Simulation summary

Compound & Space group & Case & Theory & Remark & Gallium-69 contact hyperfine constant [MHz] & Dipolar hyperfine coupling T(⁶⁹Ga) (A∥ = A_iso + 2T) [MHz] \\
\hline
wurtzite gallium(III) nitride & P6₃mc & substitutional cadmium impurity at the gallium site paired with a substitutional tin impurity at the gallium site, charge +1, spin 1/2, about Cs symmetry, nucleus: Ga with 4 N at 1.93 to 1.95 Å, 1.95 Å from the atom with the most spin, mean of 2 alike & PBEsol on HSE06 geometries & the isotropic part lacks core polarization & -43.3 & 1.90 \\
monoclinic gallium(III) oxide & - & substitutional vanadium impurity at the gallium site, charge 0, spin 1, on the Ga site with 6 O at a mean 2.00 Å, about Cs symmetry, nucleus: Ga with 4 O at 1.83 to 1.86 Å, 3.34 Å from the atom with the most spin, mean of 2 alike & r²SCAN on HSE06 geometries & the isotropic part lacks core polarization; in a test radical the isotropic part was over 25% off the all-electron value & 29.5 & 1.20 \\